crystal  symmetry  system  method  work function Φ [eV]
Ba2AgIn2(010) slab  C2/m, monoclinic  7.8 Å film  DFT-HSE06  2.41